First-principles data

r2SCAN+rVV10 predicts that tetragonal LiTe$_{4}$Y$_{3}$ (I4/mmm) has a mass per unit volume of 5.71 g cm⁻³, an energy relative to competing phases of 7 meV per atom, an E$_{coh}$ of 4.64 eV atom⁻¹ and a D(E$_{F}$) of 0.38 per eV per atom. G0W0 with spin-orbit coupling gives In5Se5Br (Pmn21) a computed band gap of 1.41 eV. r²SCAN predicts that the (001) face of monoclinic HfOZr$_{4}$ (C2/c) has a specific surface energy of 2.07 J/m². r²SCAN gives NiPtO2 (R-3m) an atomic volume of 10.6 Å3/atom. HSE gives Cu2BeSiTe4 (I-42m) a computed E$_{g}$^dir of 1.05 eV. r2SCAN+U predicts that monoclinic Mg$_{2}$Ni$_{3}$O$_{8}$ (C2/m) (nonmagnetic calculation) has a formation energy of -1.29 eV atom⁻¹. GGA-PBEsol gives the (10$\bar{1}$0) face of hexagonal Bi$_{3}$In$_{3}$Y$_{10}$ (P$\bar{6}$2m) a WF of 4.02 eV. r²SCAN predicts that C$_{2}$SnTi$_{3}$ MAX phase (P6$_{3}$/mmc) has a K$_{0}$ of 170 GPa. r2SCAN+rVV10 predicts that the (201) face of orthorhombic Ag$_{2}$SeSnTe$_{2}$ (Cmc2$_{1}$) (remark: perhaps lowered by a distortion) has a specific surface energy of 0.37 J/m². G0W0 with spin-orbit coupling gives iridarsenite (As$_{2}$Ir) (P2$_{1}$/c) a computed band gap of 1.17 eV. Experiment gives it an optical gap of 1.0 eV (298 K, approximate). r²SCAN gives tetragonal BaBi$_{2}$Pd$_{4}$ (I4/mcm) a computed band gap of 0.00 eV. r²SCAN predicts that tetragonal GaNi$_{3}$Pt$_{4}$ (I4/mmm) has a largest local moment of 0.97 Bohr magnetons, a μ$_{0M}$ of 0.37 T, a magnitude of the spin polarisation P at the Fermi energy of 57 % and a lowest energy among non-FM spin configurations, referenced to FM of 9 meV per magnetic atom.